Calculations on tetragonal Y3Pt2Zn (space group P4/mmm) with r²SCAN+rVV10 yield an E_form of -0.99 eV per atom.